DFT-r2SCAN gives In4HfO8 (C2/m) an electron effective mass m* of 0.29 m₀.